Calculated properties

1. amorphous InGaZnO4 with a low mass density of 5.53 g cm⁻³, H atom (neighbours In at 1.81 Å (which has 4 O), In at 2.06 Å (5 O); nearest O at 2.66 and 2.74 Å) at interstitial H (charge -1; as H on metal; nearest metals In at 1.8 Å, In at 2.1 Å, Zn at 2.9 Å, In at 3.4 Å and In at 3.5 Å): HSE06 on r²SCAN geometries (remark: such values missed their lab check, which had only other elements; a learned potential made the glass; usually not the lowest form at this charge) ²H QCC (C_Q) 0.062 MHz, quadrupolar asymmetry 0.24
2. a-InGaZnO (In:Ga:Zn = 1:3:6), H atom (neighbours Ga at 1.62 Å (which has 3 O), Zn at 1.84 Å (3 O); nearest O at 2.66 and 2.80 Å) at an O vacancy holding two H (charge 0; as two H on metals; the missing O was bonded to 1 Ga and 3 Zn; nearest metals Ga at 1.9 Å, Zn at 2.0 Å, Zn at 2.0 Å, Zn at 2.3 Å and Ga at 3.4 Å): DFT (r2SCAN) (remark: such values missed their lab check, which had only other elements; a learned potential made the glass) ²H QCC (C_Q) 0.073 MHz, quadrupolar asymmetry 0.23
3. a-InGaZnO (In:Ga:Zn = 4:2:3), H atom (neighbours In at 1.87 Å (which has 5 O), In at 2.08 Å (4 O), Zn at 2.17 Å (4 O); nearest O at 2.56 and 2.69 Å) at an O vacancy holding two H (charge 0; as two H on metals; the missing O was bonded to 3 In; nearest metals In at 1.9 Å, In at 2.2 Å, In at 2.3 Å, Zn at 2.9 Å and Zn at 3.2 Å): HSE06 on r²SCAN geometries (remark: such values missed their lab check, which had only other elements; a learned potential made the glass) ²H QCC (C_Q) 0.044 MHz, quadrupolar asymmetry 0.66
4. non-crystalline Ga2O3, H atom (neighbours Ga at 1.57 Å (which has 3 O), Ga at 1.85 Å (4 O); nearest O at 2.31 and 2.39 Å) at interstitial H (charge -1; as H on metal; nearest metals Ga at 1.6 Å, Ga at 1.9 Å, Ga at 2.8 Å, Ga at 2.9 Å and Ga at 2.9 Å): LAK on r²SCAN geometries (remark: such values missed their lab check, which had only other elements; a learned potential made the glass; usually not the lowest form at this charge) ²H QCC (C_Q) 0.090 MHz, quadrupolar asymmetry 0.13
5. a-InGaZnO (In:Ga:Zn = 1:1:2), H atom (neighbours Zn at 1.71 Å (which has 3 O), In at 1.91 Å (5 O); nearest O at 2.65 and 2.67 Å) at interstitial H (charge -1; as H on metal; nearest metals Zn at 1.7 Å, In at 1.9 Å, Zn at 3.2 Å, Ga at 3.3 Å and Ga at 3.3 Å): LAK on r²SCAN geometries (remark: such values missed their lab check, which had only other elements; a learned potential made the glass; usually not the lowest form at this charge) ²H QCC (C_Q) 0.077 MHz, quadrupolar asymmetry 0.05
6. indium gallium oxide (amorphous, 3 In per 1 Ga), H atom (of a hydroxyl; nearest O at 1.058 and 1.32 Å; its O has In at 2.08 Å (which has 6 O), In at 2.17 Å (6 O), In at 2.18 Å (6 O)) at interstitial H (charge -1; as a hydroxyl; nearest metals Ga at 2.5 Å, Ga at 2.5 Å, In at 2.5 Å, In at 2.6 Å and In at 2.7 Å): LAK on r²SCAN geometries (remark: such values missed their lab check, which had only other elements; a learned potential made the glass; metals trap two of the electrons, and in HSE06 such forms are almost never as stable as charge +1) ²H QCC (C_Q) 0.091 MHz, quadrupolar asymmetry 0.22
7. a-InGaZnO (In:Ga:Zn = 2:3:1), H atom (of a hydroxyl; nearest O at 0.985 and 1.95 Å; its O has Ga at 2.02 Å (which has 5 O), Ga at 2.06 Å (5 O), Zn at 2.06 Å (5 O)) at interstitial H (charge +1; as a hydroxyl; nearest metals Ga at 2.6 Å, Zn at 2.6 Å, Ga at 2.6 Å, Ga at 2.9 Å and Ga at 3.3 Å): HSE06 on r²SCAN geometries (remark: such values missed their lab check, which had only other elements; a learned potential made the glass) ²H QCC (C_Q) 0.238 MHz, quadrupolar asymmetry 0.03
8. amorphous In2O3, H atom (of a hydroxyl; nearest O at 0.972 and 2.46 Å; its O has In at 2.21 Å (which has 5 O), In at 2.22 Å (5 O), In at 2.28 Å (5 O)) at an O vacancy holding two H (charge +2; as one H on metal and a hydroxyl; the missing O was bonded to 4 In; nearest metals In at 2.1 Å, In at 2.5 Å, In at 2.8 Å, In at 2.9 Å and In at 3.5 Å): DFT (r2SCAN) (remark: such values missed their lab check, which had only other elements; a learned potential made the glass) ²H QCC (C_Q) 0.283 MHz, quadrupolar asymmetry 0.01
9. gallium zinc oxide (amorphous, 1 Ga per 5 Zn), H atom (neighbours Ga at 1.64 Å (which has 3 O), Zn at 1.79 Å (3 O); nearest O at 2.73 and 2.77 Å) at an O vacancy holding one H (charge +1; as H on metal; the missing O was bonded to 1 Ga and 2 Zn; nearest metals Ga at 1.9 Å, Zn at 2.0 Å, Zn at 2.6 Å, Zn at 2.8 Å and Zn at 2.9 Å): HSE06 on r²SCAN geometries (remark: such values missed their lab check, which had only other elements; a learned potential made the glass; includes a lasting rearrangement of the glass) ²H QCC (C_Q) 0.076 MHz, quadrupolar asymmetry 0.20